Calculated properties

An ordered monolayer of the phosphonic acid C11H25O3P (R-PO(OH)2 → RPO3H* + ½ H2, R = undecyl) on pristine (110) facet of Mo (4.77 molecules per nm², 1 per cell) was studied in r2SCAN+rVV10 on rev-vdW-DF2 geometries (remark: this kind of calculation missed its lab check; such changes were mostly too negative), where its coating-induced work function change equals -2.77 eV.

Butanal adsorbed on bare TiN(100) surface (1.16 nm² cell) was studied in rev-vdW-DF2//r2SCAN+rVV10 (remark: not checked against measurements), where its energy of molecular adsorption, with negative values meaning bound equals -1.19 eV.

SiF2 on OH/H-terminated Si(100)-(2×1), one of each per dimer, with the OH groups all on one side of the dimer row (coverage 0.85 per nm², reacted: SiOHF2 (with OH from the surface, on Si)) was studied in rev-vdW-DF2//r2SCAN+rVV10 (remark: not checked against measurements; other products may be lower), where its ΔE_ads, reactive, from the gas phase (exothermic < 0) equals -2.25 eV.

Within r2SCAN+rVV10, wurtzite AlN co-doped with Mg (8.33% of cation sites) and Hf (8.33% of cation sites) ((0001) film at -3% biaxial strain, one quasi-random Al40Mg4Hf4N48 cell) is found to have a density of 4.239 g/cm^3, an effective polar phonon frequency (⊥ c) of 681 1/cm and an effective frequency of polar phonons polarized along c of 596 1/cm.